Computed values

Formula & Space group & Method & min. direct gap minus E$_{g}$ (optimally tuned hybrid DFT) [eV] \\
\hline
trigonal AsTeI & P3m1, No. 156 & an optimally tuned hybrid (PBE-based, with a spin-orbit correction) & 0.08 \\